Computed values

Tb2PmRb3Se6 (C2/m, no. 12) was studied in r2SCAN+rVV10 (remark: 4f levels left out), where its energy above the convex hull equals 1 meV per atom and its volumetric mass density equals 5.37 g/cm³.
Within r2SCAN+rVV10, LiCsGeP2 (C2/m, no. 12) is found to have an energy above the convex hull of 56 meV per atom, an atomisation energy per atom of 3.19 eV per atom and a volumetric mass density of 3.60 g/cm³.
Within r2SCAN+U, VZrO4 (Cmmm, no. 65) is found to have an energy above the convex hull of 100 meV per atom and a volumetric mass density of 5.03 g/cm³.
Within r2SCAN+rVV10, C18H18SiSn (P-1, no. 2) is found to have an energy above the convex hull of 226 meV per atom, an atomisation energy per atom of 4.92 eV per atom, a volumetric mass density of 1.56 g/cm³ and a DFT+SOC formation energy of 0.057 eV per atom.